Calculated properties

Within r2SCAN, K3CuCd2F9 (space group C2/m) is found to have a distance between the nearest copper and fluorine atoms of 1.88 Å, a distance between the nearest cadmium and fluorine atoms of 2.18 Å and a distance between the nearest potassium and fluorine atoms of 2.67 Å. Within r2SCAN, Ba2AlRuO6 (space group R-3m) is found to have a distance between the nearest aluminum and oxygen atoms of 1.91 Å, a distance between the nearest ruthenium and oxygen atoms of 1.95 Å and a distance between the nearest barium and oxygen atoms of 2.78 Å.